First-principles data

With r²SCAN+rVV10, we obtain for Ba2InTiS5 (Cmc2_1) (at T = 600 K) a phonon frequency below which 50% of the heat is carried for a grain size of 100 nm of 42 cm⁻¹ and a phonon frequency below which 90% of the heat is carried for a grain size of 100 nm of 151 cm⁻¹.